DFT results

| Crystal | Symmetry | System | Method | Remark | Result |
|---|---|---|---|---|---|
| WCo2Cu | I4/mmm | on the lattice of WRh2Cu | HISS | - | calculated VBM–CBM gap 0.00 eV |
| orthorhombic LaSi2Ge3 | Imm2 | - | DFT (r2SCAN) | - | density of states within about 0.4 eV of the Fermi energy 0.401 states/eV per atom; maximum zone-centre phonon frequency ω_max of the modelled cell 315.0 cm^-1; mixing energy relative to LaGe5 and LaSi5 in the Immm structure 4.808 meV per atom |
| Sn2Ge2SSe3 | R3m | - | hybrid DFT (HSE06) | - | formation energy per atom -0.26 eV/atom |
| TiGeO4 | I-4m2 | on the lattice of TiSnO4 | r2SCANh+SOC | - | calculated VBM–CBM gap 3.50 eV |
| LiCaBO3 | P-1 | - | r2SCAN+D3(BJ)-ATM | doubtful | m_h* (harmonic average over directions) 3.587 m0 |
| tetragonal CsRbGa2O4 | I-4 | - | AM05 | - | m_h* (harmonic average over directions) 2.402 m0 |
| tetragonal LiAgGa2Te4 | I-4 | - | hybrid DFT (HSE06) | - | lowest optical phonon frequency at Γ (imaginary shown as negative) 40.70 cm^-1 |
| rhombohedral LaFeAl4Ge2 | R-3m | - | DFT-LDA | - | density of states within about 0.2 eV of the Fermi energy 0.562 states/eV per atom |